BaCaAsF in P4/nmm | r²SCAN+rVV10 | electron density of states mass 1.5 m_e | effective density of conduction states at 300 K 4.7e+19 per cm³ | distance to the next conduction band 0.00 eV | hole mass 4.6 m_e | hole density of states mass 9.4 m_e | effective density of valence states at 300 K 7.3e+20 per cm³
MgCrP4O12 in C2/c | r²SCAN+U | shear modulus 38.9 GPa | Young's modulus 97.9 GPa | Poisson ratio 0.26 | density 2.99 g/cm³ | hydrostatic bulk modulus 65.0 GPa | universal anisotropy index 0.87
Ag2Cu(SeO3)2 in C2/m | HSE | computed least direct gap 2.83 eV
Cu5Au7Sn in Imm2 | r²SCAN | nearest neighbours (Cu–Cu) 2.52 Å | nearest neighbours (Cu–Au) 2.60 Å | nearest neighbours (Au–Sn) 2.90 Å
YbPd2Si in Pnma | r²SCAN | mean Bader charge (Yb) 1.50 e | mean Bader charge (Pd) -0.80 e | mean Bader charge (Si) 0.11 e
SrLa2Co3O9 in P-1 | r²SCAN+U | field gradient Vzz (Sr) 3.39 ×10²¹ V/m² | field gradient's asymmetry (Sr) 0.44 | quadrupole coupling size (Sr) 25.0 MHz | highest NQR line (Sr) 4.09 MHz
Y3MgPd4 in P4/mmm | r²SCAN | formation energy -0.8 eV/atom
C26H24N6O4 in P-1 | r²SCAN+rVV10 | electrons per atom (filled shells, C 2p) 2.7 | band centre from the valence band top (filled shells, C 2p) -4.97 eV | electrons per atom (filled shells, H 1s) 0.6 | band centre from the valence band top (filled shells, H 1s) -6.35 eV | electrons per atom (filled shells, O 2p) 4.7 | band centre from the valence band top (filled shells, O 2p) -3.70 eV
Nb3AuZn in P213 | r²SCAN | formation energy -0.1 eV/atom
Sc5Co4Pt in P4/mmm | r²SCAN | sizes of spin moments (with spin-orbit coupling, Co) 1.22 μB | net spin moment (with spin-orbit coupling) 1.34 μB per formula unit
Cu4SnGe in Cmcm | r²SCAN | electrons per atom (filled shells, Cu 3d) 9.7 | band centre from the Fermi level (filled shells, Cu 3d) -3.47 eV | electrons per atom (filled shells, Sn 5s) 1.6 | band centre from the Fermi level (filled shells, Sn 5s) -7.49 eV | electrons per atom (filled shells, Sn 5p) 2.9 | band centre from the Fermi level (filled shells, Sn 5p) -3.69 eV
La3Ir3Ga in Cmcm, iridium-193 Mössbauer spectra | r²SCAN | mean isomer shift against Ir metal 1.53 mm/s
InV3O8 in P1 | r²SCAN+U | mean Bader charge (In) 2.04 e | mean Bader charge (V) 2.25 e | mean Bader charge (O) -1.10 e
TcOF2 in Pnna | r²SCAN | magnetic moment 0.0 μB/atom
AgV2S4 in C2/m | r²SCAN | plasma frequency 1.42 eV | rms Fermi velocity 1.96 ×10⁵ m/s | resistivity times mean free path 50.9 ×10⁻¹⁶ Ω m² | lowest plasma frequency 0.80 eV | highest plasma frequency 1.79 eV | resistivity times mean free path along best axis 30.8 ×10⁻¹⁶ Ω m²
Sc5TiCu6 in Immm | r²SCAN | interband ε2 (0.5 eV) 91 | interband ε2 (0.75 eV) 44 | interband ε2 (1 eV) 20 | interband ε2 (1.25 eV) 13 | interband ε2 (1.5 eV) 11 | interband ε2 (2 eV) 8.3
CsTl2NpCl6 in P21/c | r²SCAN+U | formation energy -1.9 eV/atom
Tl3Mn2HfTe6 in C2/m | r²SCAN+rVV10 | electrons per atom (filled shells, Te 5s) 1.8 | band centre from the Fermi level (filled shells, Te 5s) -11.13 eV | electrons per atom (filled shells, Te 5p) 4.6 | band centre from the Fermi level (filled shells, Te 5p) -2.61 eV
Ca2Ir3Si5 in C2/c | r²SCAN | formation energy -0.9 eV/atom
Y4PtGa3 in Pmm2 | r²SCAN | states at the Fermi level 0.80 per eV per atom
IrSbSe in Pca21 | r²SCAN | electron mass (along a) 0.67 m_e | electron mass (along b) 0.71 m_e | electron mass (along c) 0.73 m_e
RuSi64 in P-43m | r²SCAN | field gradient Vzz (Ru) 0.09 ×10²¹ V/m² | field gradient's asymmetry (Ru) 0.00 | quadrupole coupling size (Ru) 0.996 MHz | highest NQR line (Ru) 0.299 MHz
SrAg2AlSe4 in I222 | r²SCAN+rVV10 | formation energy -1.0 eV/atom
YMnAl in Imma | r²SCAN | field gradient Vzz (Al) 1.31 ×10²¹ V/m² | field gradient's asymmetry (Al) 0.22 | quadrupole coupling size (Al) 4.64 MHz | highest NQR line (Al) 1.38 MHz